With LAK on r2SCAN geometries, we obtain for an O atom (bonded to 2 In and 2 Zn at 1.87 to 2.26 Å) in non-crystalline InGaZnO₄ (defect-free, quenched sample 8) (remark: such values missed their lab check; a learned potential made the glass) a ¹⁷O quadrupolar coupling constant C_Q of -1.15 MHz.